Computed values

PET-OMat-S (machine-learned potential) predicts that In4AgNi (space group #123) (at 3 GPa) (remark: without LO-TO splitting) has a maximum zone-center phonon frequency (no LO-TO splitting) of 191 cm⁻¹.
PET-OMAD-S (machine-learned potential) predicts that Zn2BeSTe2 (space group #186) (+3% biaxial strain in the (11-20) plane) (remark: without LO-TO splitting) has a maximum zone-center phonon frequency (no LO-TO splitting) of 536 cm⁻¹.